Simulation summary

crystal; system; method; remark; initial-state O 1s binding-energy shift (relative to its element's mean in the defect-free film) [eV]; initial-state O 1s binding-energy shift (relative to the same atom without the defect) [eV]
amorphous 3:1:1 indium-gallium-zinc oxide; "O atom (bonded to 2 In and 1 Ga; 2.80 Å from the defect) at an O vacancy with one H 2.1 Å away (charge -1; as H on metal; the missing O was bonded to 1 In and 3 Zn; the metals nearest to the vacant site are Zn at 1.6 Å, Zn at 1.9 Å, In at 2.0 Å, Zn at 2.7 Å and Zn at 3.3 Å)"; r²SCAN; "not checked against measurements; a learned potential made the glass; it may ionize in a larger cell; metals trap two of the electrons, and in HSE06 such forms are almost never as stable as charge +1; without the cell's charged background, about 0.2 eV higher per unit of positive charge; with the core hole its sign may differ"; -0.31; -0.25
amorphous Ga-Zn-O with Ga:Zn = 1:5; "O atom (bonded to 4 Zn; 3.78 Å from the defect) (the lower in shift of 2 such) at interstitial H (charge -1; as a hydroxyl; nearest metals Zn at 2.3 Å, Zn at 2.4 Å, Zn at 2.6 Å, Ga at 2.6 Å and Zn at 2.6 Å)"; r²SCAN; "not checked against measurements; a learned potential made the glass; metals trap two of the electrons, and in HSE06 such forms are almost never as stable as charge +1; includes a lasting rearrangement of the glass; without the cell's charged background, about 0.2 eV higher per unit of positive charge; with the core hole its sign may differ"; -0.40; -0.29
InGaZnO₄ (amorphous, low density, 5.53 g/cm³); "O atom (bonded to 1 In, 1 Ga and 1 Zn; 2.93 Å from the defect) at an O vacancy with one H 4.3 Å away (charge +1; as H on metal; the missing O was bonded to 3 Ga and 1 Zn; the metals nearest to the vacant site are Ga at 2.1 Å, Zn at 2.2 Å, Ga at 2.4 Å, Ga at 2.5 Å and Ga at 3.1 Å)"; r²SCAN; "not checked against measurements; a learned potential made the glass; the structure isn't a minimum in HSE06; without the cell's charged background, about 0.2 eV higher per unit of positive charge; with the core hole its sign may differ"; -0.01; 0.21
amorphous In-Ga-O with In:Ga = 2:1; "O atom (bonded to 2 In and 1 Ga; 2.89 Å from the defect) at an O vacancy holding two H (charge 0; as two H on metals; the missing O was bonded to 2 In and 1 Ga; nearest metals Ga at 1.9 Å, In at 2.0 Å, In at 2.1 Å, In at 3.4 Å and In at 3.8 Å)"; r²SCAN; "not checked against measurements; a learned potential made the glass; the structure isn't a minimum in HSE06; includes a lasting rearrangement of the glass; with the core hole its sign may differ"; -0.41; -0.26